First-principles data

At the r²SCAN level, Al-site P in the Σ5 (210)/[001] symmetric tilt GB of RuAl with the CsCl structure (0.84 solute atoms per nm²) (remark: not checked against measurements) shows a segregation energy from the same sort of site in bulk RuAl (negative if bound) (most stable site) of -0.84 eV.